First-principles data

According to DFT-LDA, LaHfNi₂Ge₂ in P3̄m1 has a N(E) within ~0.2 eV of EF of 0.562 states/eV per atom. According to DFT (PBEsol), BaMgAl₃ in I4̄m2 has a N(E) within ~0.2 eV of EF of 0.358 states/eV per atom, a Voigt–Reuss–Hill shear modulus of 35.72 GPa, a VRH Young's modulus of 86.06 GPa, a C11 of 82.40 GPa, a C12 of 27.41 GPa and a C13 of 32.50 GPa. At the r²SCAN-L level, W₄MoN₅ in P6̄m2 shows a N(E) within ~0.2 eV of EF of 0.585 states/eV per atom. According to HSE06 hybrid DFT, CoAl7 in Fm-3m has a N(E) within ~0.2 eV of EF of 0.374 states/eV per atom. According to DFT-LDA, VGa in Cmcm (under biaxial strain of -0.75% in the (001) plane) has a N(E) within ~0.2 eV of EF of 0.540 states/eV per atom, a mean carrier speed at the Fermi energy of 2.827 10⁵ m/s, a strain-induced change in total energy of 1.102 meV atom⁻¹ and an average in-plane stress (σxx + σyy)/2 (tensile > 0) of -1.938 GPa. According to HSE06 hybrid DFT, LaPd₄Zn in Cmmm (under biaxial strain of -1.5% in the (100) plane) has a N(E) within ~0.2 eV of EF of 0.271 states/eV per atom, a strain-induced change in total energy of 5.144 meV atom⁻¹ and an average in-plane stress (σxx + σyy)/2 (tensile > 0) of -3.115 GPa. At the r2SCAN meta-GGA level, HfPdNi2Ge2 in P4mm (+3% biaxial strain in the (001) plane) shows a N(E) within ~0.2 eV of EF of 0.868 states/eV per atom, a directionally averaged bare plasma frequency of 4.030 eV, a ħω_p,ab of 4.313 eV, a c-axis Drude plasma frequency of 3.396 eV, a direction-averaged ρλ of 10.24 10⁻¹⁶ Ω m² and a ρ0λ within the basal plane of 9.525 10⁻¹⁶ Ω m². According to r2SCAN meta-GGA, Ba₃Sr in Pmm2 has a N(E) within ~0.2 eV of EF of 1.532 states/eV per atom, a mean carrier speed at the Fermi energy of 1.976 10⁵ m/s, a directionally averaged bare plasma frequency of 1.601 eV and a direction-averaged ρλ of 43.97 10⁻¹⁶ Ω m².